Calculated properties

1. Sc2C (P-3m1, no. 164), Re as a dilute alloying solute: r²SCAN solution energy of Re on the Sc site 0.97 eV, heat of solution of rhenium on the scandium sublattice at the solubility limit 1.42 eV, Re_Sc defect relaxation volume ΔV_rel -11.9 Å³, Re_Sc–vacancy binding energy -0.44 eV